Formula & Symmetry & Case & Functional & Remark & Average outward breathing displacement of the defect's nearest neighbours [Å] & Maximum host-atom displacement Δr_max [Å] \\
\hline
Ca₂CdI₆ & C2/m, no. 12 & neutral Ca-site vacancy, 27 atoms per supercell & r²SCAN+D3(BJ) & - & 0.017 & 0.848 \\
Mg3Cd3Zn2S8 & P-4 & neutral Zn vacancy (site 2 of 2), 32-atom cell & r2SCAN & doubtful: the cell, or its vacuum, may be too small for this result & 0.475 & 0.480 \\
CsAlCl₄ & Pnma, no. 62 & neutral Cl-site vacancy (site 1 of 3), 24 atoms per supercell & HSE06 & - & -0.125 & 0.304 \\
ordered Cd₀.₇₅Zn₀.₂₅O & Cmmm, no. 65 & neutral Zn-site vacancy, 32 atoms per supercell & r2SCAN & - & 0.251 & 0.360 \\
Fe₂Ni₉Zn & P4/mmm, no. 123 & neutral Ni-site vacancy (site 4 of 4), 48 atoms per supercell & PBEsol & - & -0.028 & 0.077 \\
MnSnIn₄S₈ & R3m, no. 160 & neutral S-site vacancy (next to 3 In and 1 Sn), 28 atoms per supercell & PBEsol & not the ground state & 0.056 & 1.228 \\
InAl7PAs7 & Cm & neutral As vacancy (site 1 of 5), 32-atom cell & r2SCAN & - & -0.119 & 0.458 \\
MgZr₄N₅ & I4/m, no. 87 & neutral Zr-site vacancy, 30 atoms per supercell & r2SCAN & - & 0.125 & 0.163 \\
Mo2N & Pmmn & neutral N vacancy, 24-atom cell & r2SCAN & - & -0.089 & 0.153 \\
AgGaTe₂ & R3m, no. 160 & neutral Ga-site vacancy, 28 atoms per supercell & r2SCAN & - & -0.057 & 0.429 \\
Na2MnGeO4 & Pc & neutral Mn vacancy, 32-atom cell & r2SCAN & - & 0.335 & 1.372 \\
Sc₂FeSiSn & C2/m, no. 12 & neutral antisite Sn on the Fe sublattice, 30 atoms per supercell & PBEsol & - & 0.260 & 0.364 \\
Pb₄CdSTe₄ & P1̄, no. 2 & neutral Pb-site vacancy (next to 3 S and 3 Te), 30 atoms per supercell & r2SCAN & - & 0.145 & 0.234 \\
Fe₂Co₂Pt & R3m, no. 160 & neutral antisite Fe on the Pt sublattice, 35 atoms per supercell & r2SCAN & - & -0.018 & 0.041 \\
SrHfPd₂ & P4/mmm, no. 123 & neutral antisite Sr on the Pd sublattice, 32 atoms per supercell & r2SCAN & - & 0.059 & 0.281 \\
VPt₆Pd & P4/mmm, no. 123 & neutral vanadium-site vacancy, 32 atoms per supercell & PBEsol & - & -0.011 & 0.019 \\